Simulation summary

With HSE06 ΔSCF on r2SCAN+rVV10 geometries, we obtain for an N atom (bonded to 2 C and Si, and to Si of the surface) of intact adsorbed SiMe3(NEt2) on surface of dried amorphous SiO2, with exposed Si atoms under strain and 1.4 free OH per square nanometre (coverage 0.69 per nm²) (remark: its lab check passed, but had no case like this; one small patch, and a learned potential made the glass; the surface is metastable, as it has a lower form) a N 1s core-level binding energy (CLBE, from the surface's pre-adsorption vacuum level, aligned to one measured peak) of 405.95 eV. Calculations on a surface N atom (bonded to 2 H and Si, and to In of the adsorbate; donating an H bond to N; level with the adsorbate-free surface's top heavy atom) beside intact adsorbed InMe3 on β-Si3N4(0001) surface with 6.0 NH2 and 6.0 NH groups per nm² (coverage 0.67 per nm²) with PBEsol ΔSCF on r2SCAN+rVV10 geometries (remark: its lab check passed, but had no case like this) yield a N 1s core-level binding energy (CLBE, from the surface's pre-adsorption vacuum level, aligned to one measured peak) of 402.37 eV and a N 1s CLS relative to the substrate component of 1.82 eV.